Computed values

compound & space group & case & theory & remark & result \\
\hline
alpha-SnO & - & substitutional Br on the O site (Br$_\text{O}$), 1 out of 16 & r2SCAN+rVV10 & - & density of states within about 0.4 eV of the Fermi level 0.109 states/eV per atom \\
PbSn$_{2}$HgTe$_{4}$ & P2/m, no. 10 & substitutional In on the Sn site (In$_\text{Sn}$) (site 2 of 2), doped with 25% indium & SCAN & - & density of states within about 0.4 eV of the Fermi level 0.394 states/eV per atom \\
PtAu2Zn & P4/mmm & Ni substituting for Au, 1 in 16 & HISS & - & density of states within about 0.4 eV of the Fermi level 0.149 states/eV per atom \\
In$_{3}$AlAs$_{4}$ & R$\bar{3}$m, no. 166 & substitutional Sb on the In site (Sb$_\text{In}$) (site 2 of 2), 1 out of 12 & LDA & - & density of states within about 0.4 eV of the Fermi level 0.472 states/eV per atom \\
Mn$_{2}$RuZnN & P4/mmm, no. 123 & neutral vacancy on the N sublattice (V$_\text{N}$), 40 atoms/cell & PBEsol & - & density of states within about 0.4 eV of the Fermi level 0.622 states/eV per atom; net spin moment of the cell 0.000 μB; largest spin moment on one atom 2.453 μB \\
MnFe2Al & Fm-3m & Ag substituting for Al, 1 in 8 & PBEsol & not the ground state & density of states within about 0.4 eV of the Fermi level 1.121 states/eV per atom; spin polarisation near the Fermi level 60.95 %; net spin moment of the cell 14.92 μB; largest spin moment on one atom 2.220 μB \\
CoNi$_{2}$Cu$_{5}$ & Pm, no. 6 & neutral Ni-on-Co antisite defect (Ni$_\text{Co}$), 32 atoms/cell & HSEsol & - & density of states within about 0.4 eV of the Fermi level 0.255 states/eV per atom; spin polarisation near the Fermi level -16.23 %; net spin moment of the cell 13.17 μB; largest spin moment on one atom 2.199 μB \\
Pt3Ge2 & Cmcm & - & HISS & - & density of states within about 0.4 eV of the Fermi level 0.286 states/eV per atom \\
Y2Ir3Si5 & C2/c & - & r2SCAN+rVV10+SOC & - & density of states within about 0.4 eV of the Fermi level 0.332 states/eV per atom \\
Ta2Pt9Ni & P4/mmm & neutral Pt vacancy (site 4 of 4), 24-atom cell & PBEsol & - & density of states within about 0.4 eV of the Fermi level 0.755 states/eV per atom; spin polarisation near the Fermi level -24.78 %; net spin moment of the cell 1.808 μB; largest spin moment on one atom 0.602 μB \\
Ti$_{2}$InN & R3m, no. 160 & - & LDA & - & density of states within about 0.4 eV of the Fermi level 0.536 states/eV per atom \\
VMo$_{2}$CrN$_{4}$ & P$\bar{6}$m2, no. 187 & substitutional W on the Mo site (W$_\text{Mo}$), 1 out of 8 & PBEsol & - & density of states within about 0.4 eV of the Fermi level 0.475 states/eV per atom \\